r2SCAN gives Ga on Al's site next to Si on Al's site in wurtzite AlN (P63mc) a metastable E(-/0) - E_VBM of 4.66 eV.

r2SCAN+rVV10 gives PbAuF5 (C2/c) a mean atomic volume of 16.6 A^3/atom.

r2SCAN with HSE06 band edges gives Te on As's site in skutterudite CoAs3 (Im-3) (in the growth that favours it most) (remark: further charges may be stable) a charge-state +1 formation energy (E_F at the VB maximum) of 0.74 eV and a charge-state 0 formation energy (E_F at the VB maximum) of 1.32 eV.

r2SCAN gives a neutral Sr vacancy in BaSrTi2O6 (P4/mmm) (Sr-rich) an E_form of 9.61 eV.

r2SCAN predicts that the (100) surface of K2BeF4 (Pnma) (ending in KF over K) has a surface energy per unit area of 0.44 J/m2.

r2SCAN with HSE06 band edges predicts that Zn_Cd in ordered Cd0.125Zn0.875Se (F-43m, no. 216) (in the growth that favours it most) (remark: Its formation energy is below zero at every Fermi level, so either the crystal takes up this defect in bulk, or a competing phase that would limit it isn't listed) has a charge-state 0 formation energy (E_F at the VB maximum) of -0.24 eV.

r2SCAN gives neutral v_Cu in CuLuO3 (Pnma, no. 62) (Cu-rich) an E_form of 4.16 eV.

r2SCAN predicts that the (Mg_Ga + Si_Ga) complex in gallium nitride (GaN) has a binding energy for Mg_Ga′ + Si_Ga^• → (Mg_Ga–Si_Ga)^× (> 0 is attractive) of 0.56 eV.

r2SCAN predicts that Ba on Hf's site next to Zr on Hf's site in monoclinic HfO2 (P21/c) has a relative energy of the most stable configuration found at 4.54 Å separation (q = -2, closest pair set to zero) of 0.04 eV.

r2SCAN predicts that Al3Ge2PtSc3(10-10) (P-62m, no. 189) (Sc-terminated, with Ge beneath) has an outward shift δz of outer Sc atoms with respect to mid-slab of -0.14 Å.

r2SCAN gives the (111) surface of Heusler Co2FeGe (Fm-3m) (ending in Ge over Co and, on the other side, ending in Co over Fe) an average surface energy of the two slab faces of 2.33 J/m2 and a mean tensile surface stress τ (in-plane average) of 3.3 N/m.

r2SCAN gives CdO3Zn2(010) (Cc, no. 9) (CdZnO-terminated, with O beneath) an outward shift δz of outer Cd atoms with respect to mid-slab of -0.11 Å, an outward shift δz of outer Zn atoms with respect to mid-slab of -0.32 Å and an outward shift δz of outer O atoms with respect to mid-slab of -0.02 Å.